Within RPBE at r²SCAN's lattice, the N-Al pair (N(Se)–Al(Zn)) in zinc-blende ZnSe (trigonal C_3v center, charge q = 0) is found to have a bond length Al-N (at the defect, 64-site cell, one k-point) of 1.862 Å.